Within PET-OMat-S (machine-learned potential), rhombohedral Rb2K2CdP2 (space group No. 166) is found to have a GH of 7.42 GPa, an E_VRH of 18.93 GPa, a C11 of 25.05 GPa, a C12 of 9.78 GPa, a C13 of 6.00 GPa and a C33 of 33.28 GPa. Within MACE-MPA-0 (machine-learned potential), Ti2Co4AlIr (space group P4/mmm) is found to have a GH of 91.98 GPa, an E_VRH of 241.0 GPa, a C11 of 303.1 GPa, a C12 of 126.3 GPa, a C13 of 190.4 GPa and a C33 of 291.9 GPa.